HSE06 on r2SCAN geometries predicts that an O atom (bonded to 3 In; 3.78 Å from the defect) at an O vacancy holding one H (charge +1; as H on metal; the missing O was bonded to 3 In and 1 Ga; nearest metals In at 2.1 Å, Ga at 2.1 Å, In at 2.4 Å, In at 2.6 Å and In at 3.3 Å) in a-In-Ga-O (cation ratio In:Ga = 2:1) (remark: such values missed their lab check; a learned potential made the glass) has a C_Q(¹⁷O) of -3.44 MHz.
HSE06 hybrid DFT gives a Si dangling bond (backed by two N and one O) with B in place of the Si near the interface of Si4O5N2 on Si(001) (d_int = 1.9 Å (in a-Si4O5N2, from interface #1)) (remark: one site in one model) a spin-only total magnetic moment of the supercell, charge state 0 of 0.00 μ_B, a B–O bond length, the shortest bond of the B atom, in charge state 0 of 1.37 angstrom and a q_IAO(B), charge state 0 of 0.58 e.
B3LYP-D4/C-PCM gives the second transition state in the aqueous cleavage of the Si-O bond of Si(OH)2-O in the ring Si(OH)2O(SiH2O)3 (a cluster model of SiO2) by F⁻ (3 further explicit waters, etchant at 1 mol/L, associative path; at this point: Si-O breaks) an interatomic distance r(Si-O) for the bond to the departing group of 2.333 angstrom and an imaginary-mode frequency νi (magnitude) of 190 cm^-1.
r2SCAN+rVV10 predicts that a metal-ferroelectric-metal stack of (001)-oriented P4mm KNbO3 and Ir(001) electrodes at zero bias (17 cation planes thick, ending in KO, fcc Ir strained to fit the film, abrupt single-domain model, planes counted from the interface that the polarization points away from) (remark: not checked against measurements) has a LDOS at EF (cation plane 13) of 4.6e-05 per eV per cation, a LDOS at EF (cation plane 14) of 0.0087 per eV per cation, a LDOS at EF (cation plane 15) of 0.00053 per eV per cation, a LDOS at EF (cation plane 16) of 0.10 per eV per cation and a LDOS at EF (cation plane 17) of 0.050 per eV per cation.
PBEsol (partly with r2SCAN force constants) + T-matrix and Boltzmann transport gives a B interstitial in 3C-carborundum (charge state +1, free-carrier scattering neglected, defect concentration 1 × 10²⁰ cm⁻³, T = 300 K, RTA) (remark: the same calculation in r2SCAN missed its lab check on dopants that give free carriers; the defect's scattering is probably a little low; may not be converged in the phonon mesh; from a small supercell, whose images affect the defect strongly) a frequency below which phonons carry 50% of the heat of 3.7 THz and a phonon mean free path ℓ at which the normalised accumulated κ is 50% of 950 nm.
r2SCAN meta-GGA gives a Cu interstitial in NbN (niobium(III) nitride) (space group P-6m2, hexagonal) (remark: not checked against measurements) an impurity formation energy of Cu with μ_Cu = E_bulk(Cu) of 6.92 eV.
r2SCAN+rVV10 predicts that a Ti-on-Zn substitution in zinc-blende ZnTe (remark: the spin is unsure) has a m_loc(Ti), q = -1, PAW-sphere projection of 1.92 μ_B.
rev-vdW-DF2//r2SCAN+rVV10 predicts that bis(ethylbenzene)molybdenum adsorbed on a full inhibitor layer of bis(dimethylamino)dimethylsilane (bound by SiMe2(NMe2)2 + H* → SiC4H12N* + C2H7N; 1.8 per nm²), less one molecule per cell, on amorphous Al2O3 surface with an OH density of 7.2 nm⁻² (1.11 nm² surface unit cell) (remark: not checked against measurements; crowded by its periodic images; one patch of a glass that a learned potential made; the slab has a lower form) has an adsorption energy for molecular (undissociated) adsorption, negative if favourable of -1.16 eV.
rev-vdW-DF2 predicts that an ordered monolayer of the thiol C10H5F17S (R-SH → RS* + H*, R = 1H,1H,2H,2H-perfluorodecyl, H* on a surface anion) on bare wurtzite ZnO(10-10) (remark: this kind of calculation missed its lab check) has a surface density that minimises the energy per adsorbed molecule (1.99, 2.39 and 2.98 compared) of 1.99 molecules/nm².
r2SCAN meta-GGA predicts that an O atom (bonded to 1 Ga and 2 Zn at 1.87 to 1.91 Å) in amorphous InGaZnO4 (defect-free, quenched sample 2) (remark: such values missed their lab check; a learned potential made the glass) has a C_Q(¹⁷O) of 4.85 MHz and an electric-field-gradient (EFG) asymmetry η of 0.23.
r2SCAN with semicore states predicts that an In atom (bonded to 6 O at 2.06 to 2.27 Å) in a-In-Zn-O (cation ratio In:Zn = 1:5) (quenched structure 1, no defects) (remark: such values missed their lab check, which had only other elements; a learned potential made the glass) has a ¹¹⁵In quadrupolar coupling constant C_Q of -193 MHz.
r2SCAN-D4//ωB97X-D3(BJ) gives gaseous Ga(OEt)3 (name: triethoxogallium) (remark: not checked against measurements) a vertical ionisation energy (VIE) of 8.97 eV, an adiabatic ionization energy (AIE) of 8.79 eV, an adiabatic electron affinity (AEA) of 0.89 eV and an anion vertical electron detachment energy (VEDE) of 2.04 eV.
DD-r2SCAN predicts that a Sc-on-Si substitution in β-trisilicon tetranitride (lowest-energy configuration for each charge state) (remark: not checked against measurements) has a min eig(Pij), elastic dipole tensor, q = -1, EF − E_VBM = 0 (positive for expansion) of 13.8 eV, an intermediate principal value of the elastic dipole tensor (positive = expansive) for charge state -1, Fermi level at the VBM of 21.8 eV and a largest eigenvalue of the defect force-dipole tensor at charge -1, with the Fermi level at the valence band edge (positive when the defect expands the lattice) of 25.4 eV.
r2SCAN on r2SCAN+rVV10 geometries predicts that a C atom (bonded to 2 O and C) of intact adsorbed acetic acid on Ru(0001)-p(2×2)-O (θ = 1/4, hcp sites) (at a coverage of 0.99/nm²) has a ground-state q_Bader(C) of 1.59 e, an atoms-in-molecules (AIM) charge on C with the core vacancy present and its charge counted of 0.36 e and an adsorbate Bader electron gain in the core-hole state (overstates charge transfer) of 0.88.
LC-ωPBE-D3(BJ)/SMD//B3LYP-D4 with no outer waters gives the aqueous conversion of [TiO(C2H3O2)(OH)2(H2O)2]⁻ (distorted octahedral, singlet, ligand bound by 1 carboxyl O) to [Ti(C2H3O2)(OH)4]⁻ (trigonal bipyramidal, singlet, ligand bound by 1 carboxyl O) (balanced by liquid water; ligand, in any protonation state: acetate) (remark: not checked against measurements) a ΔG⦵ at 25 °C of -14.8 kJ mol⁻¹.
r2SCAN meta-GGA gives heavily Al-doped Si3Ge (P-4m2) with 1.04% substitution on the Si sublattice (3.8×10²⁰ cm⁻³) (ordered alloy, periodic array of neutral dopants, site beside 2 Si and 2 Ge, at the undoped r2SCAN lattice, site symmetry mm2) (remark: not checked against measurements; another form is close in energy, and other methods may prefer it) a mean bond distance between the aluminum atom and its first neighbours of 2.425 angstrom, a shortest Al nearest-neighbor distance of 2.417 angstrom, a max. Al NN distance of 2.433 angstrom, a displacement Δr of Al relative to the host lattice site of 0.01 angstrom, an average bond length of the replaced host atom before doping of 2.379 angstrom and a mean stress-free linear lattice strain of 0.063 %.
r2SCAN+rVV10 with HSE06 band edges gives a Cl interstitial in 3R-molybdenum(IV) sulfide (remark: a lower state may be missing) a (−/+) defect level above the top of the valence band of 0.73 eV and a (−/+) defect level below the bottom of the conduction band of 0.70 eV.
transition-state theory on rev-vdW-DF2//r2SCAN+rVV10 predicts that FC6H4NH2 adsorbed on SiOCH, modeled as methylated amorphous SiO2 with 2.8 Si-CH3 and 1.4 OH per nm² (cell footprint 1.45 nm², gas pressure set to 10 Pa) (remark: not checked against measurements; one patch of a glass that a learned potential made; the slab may have a lower form) has a log10 θeq of the intact molecule at 250 °C, neglecting reactions of -5.7.
r2SCAN+rVV10 predicts that an Ir-on-B substitution in h-boron nitride has a dNN(Ir–N) at q = +2 of 1.89 angstrom, a displacement of Ir from the lattice site in charge state +2 of 1.21 angstrom, a dNN(Ir–N) at q = +1 of 1.91 angstrom, a displacement of Ir from the lattice site in charge state +1 of 1.24 angstrom, a dNN(Ir–N) at q = 0 of 1.96 angstrom and a displacement of Ir from the lattice site in charge state 0 of 1.33 angstrom.
CCSD(T)//PBE0-D3(BJ) predicts that the gas-phase reaction ZrCl2(NMe2)2 → ZrCl(NMe2)2 + Cl (remark: not checked against measurements) has an enthalpy of bond dissociation at 298 K of 500.7 kJ mol⁻¹.
rev-vdW-DF2 with HSE06 band edges gives a Si-on-Se substitution in 2H-molybdenum(IV) selenide (space group P6_3/mmc, hexagonal) (chemical potentials referenced to the elemental phases) (remark: not checked against measurements) a formation energy (EF = Eg/2) of 2.57 eV and a stable charge state q at midgap EF of -1 e.
r2SCAN meta-GGA predicts that one added water molecule (whole or as two hydroxyls) in amorphous In-Ga oxide (In:Ga = 1:2) (charge 0, as two hydroxyls, with O bonded to In at 2.12 Å, In at 2.17 Å, and O bonded to Ga at 1.93 Å, In at 2.19 Å) (remark: a learned potential made the glass) has a highest harmonic LVM wavenumber of the defect in a rigid host of 3609 cm^-1 and an average Bader charge of those O atoms of -1.27 e.
HSE06 hybrid DFT gives orthorhombic molybdenum digermanide (geometry optimized at the r²SCAN level, axis convention b < a < c) (remark: its Fermi surface is small, so slight doping could change this greatly) a ballistic conductance per unit area across the (111) plane of 0.0417 ×10¹⁵ S/m².
optB88-vdW//rev-vdW-DF2 predicts that the reaction Al(iPr-amd)I* → AlI* + iPr-amd* on Al/Ni-terminated NiAl(110) (iPr-amd: N,N'-diisopropylacetamidinate) (remark: the same calculation in rev-vdW-DF2 missed its lab check; a bond is so stretched that an adsorbate may be little more than its pieces; the saddle has no imaginary mode on a rigid slab; the barrier may be far too high, as the path may not begin at the reactant's lowest pose; DFT didn't follow the whole path) has a transition-state energy relative to the adsorbed reactant of 1.01 eV.
ωB97M-V//ωB97X-D3(BJ) gives gaseous (CH3)2CNH2 (remark: not checked against measurements; the ion is at best metastable) an adiabatic electron affinity (AEA) of -0.32 eV.
r2SCAN-D4//PBE0-D3(BJ) predicts that the gas-phase reaction Nb(nPr)F4 → NbF4 + nPr (remark: not checked against measurements) has an enthalpy of bond dissociation at 298 K of 217.2 kJ mol⁻¹.
scalar-relativistic LDA gives an isolated neutral Rh–Hg atom pair (lowest state found, referenced to the free atoms) (remark: not checked against measurements) a V(r = 2.6 Å) of -1.357 eV.
scalar-relativistic r2SCAN gives an isolated neutral Cd–Xe atom pair (putative electronic ground state) an ε_HOMO(R = 0.8 Å) of -2.66 eV, an ε_HOMO(R = 0.9 Å) of -2.67 eV, an ε_HOMO(R = 1 Å) of -2.94 eV, an ε_HOMO(R = 1.1 Å) of -3.21 eV, an ε_HOMO(R = 1.2 Å) of -3.36 eV and an ε_HOMO(R = 1.3 Å) of -3.45 eV.
ωB97M-V/SMD//B3LYP-D4 with 12 explicit outer waters gives [TaO(OH)4(H2O)]⁻(aq) + Cl⁻(aq) + H⁺(aq) ⇌ [TaOCl(OH)3(H2O)]⁻(aq) + H2O (remark: not checked against measurements, and ωB97M-V/SMD's mean absolute error on binding constants is 1.8 log units) a log Keq at 25 °C of 3.7 and a standard-state reaction Gibbs free energy (25 °C) of -21.1 kJ mol⁻¹.
PBEsol + Boltzmann transport with a constant mean free path predicts that Ta2OsB2 (space group P4/mnc) (r2SCAN structure) (remark: the same calculation in r2SCAN missed its lab check; the mean Hall coefficient's sign depends on the scattering that is assumed) has an ordinary Hall coefficient R0 at 295 K in a weak field parallel to a (negative for electron-like carriers) of 4.21 ×10⁻¹⁰ m³/C, an ordinary weak-field Hall coefficient at 295 K with the field along the c axis (negative for electron-like carriers) of -4.96 ×10⁻¹⁰ m³/C and an orientationally averaged weak-field ordinary Hall coefficient at 295 K of 1.16 ×10⁻¹⁰ m³/C.
rev-vdW-DF2 predicts that an ordered monolayer of the alkene C13H24 (Si-H* + R-CH=CH2 → Si-CH2CH2R*, R = undec-10-enyl) on Si(100)-(2×1), with one H on each dimer atom (3.38 molecules per nm², 2 per cell) (remark: this kind of calculation missed its lab check) has a SAM thickness (uncoated surface's top atom to molecules' top atom, H atoms excluded) of 10.2 angstrom.
HSE06 hybrid DFT gives wurtzite ZnO with Li on 8.33% of the cation sites and B on 8.33% of the cation sites (stress-free, one quasi-random Zn40Li4B4O48 cell) (remark: the same calculation in r2SCAN+rVV10 missed its lab check) an ion-clamped dielectric constant perpendicular to c of 3.50 and an ion-clamped dielectric constant parallel to c of 3.58.